DFT results

Sr2SnBi2 [Cmc21] by r2SCAN+rVV10 => magnetization M 0.00 μB per atom